First-principles data

1. (0001) surface of ruthenium carrying 4.0 F per nm² on the terrace, etch step *RuO3 + *F → RuO3F(g) (the Ru is an adatom, and takes F from the terrace), 1.01 nm² cell: r2SCAN+rVV10 (remark: not checked against measurements) reaction energy (to the adsorbed product in its lowest form found) 0.54 eV
2. MoO2I2* → MoO2I* + I* on Mo(110) precovered with 10.7 O/nm², 1.12 nm² cell: rev-vdW-DF2 (remark: this method puts whole depositions too far uphill; the layer rearranges into a higher form than its reference, and a lower one may exist; it may split as it lands; the layer has a lower arrangement that the search missed) reaction energy (each species adsorbed separately) -0.64 eV